| Crystal | Case | Method | Remark | Log10 of the backward rate constant in s⁻¹ (300 °C, per site at unit coverages) | Log10 of the reaction probability per collision from the gas (300 °C) |
|---|---|---|---|---|---|
| reaction Ru(Me-amd)2(CO)2* → Ru(CH3NC(CH3)NCH2)(Me-amd)(CO)2* + H* on Ru/Si-terminated CsCl-type RuSi(110) | Me-amd: N,N'-dimethylacetamidinate | harmonic transition-state theory on RPBE//rev-vdW-DF2 | no saddle, and the path may rise further | 13.1 | -16.7 |